Calculated properties

clean InP (110), neutral N atom on P's site, 1.47 nm² surface cell; r²SCAN+rVV10; Bader atomic charge of N in layer 1 -1.44 e; q_Bader(N), second atomic layer -1.46 e; Bader partial charge on nitrogen in the 3rd atomic layer -1.46 e; QTAIM charge of the N atom in the fourth atomic layer -1.46 e; QTAIM charge of the N atom in the sixth atomic layer -1.46 e